At the RPA@r2SCAN level, tetragonal NbZn3Pt4 (I4/mmm) shows an energy of mixing from NbPt and ZnPt in the P4/mmm structure of 158.5 meV/atom.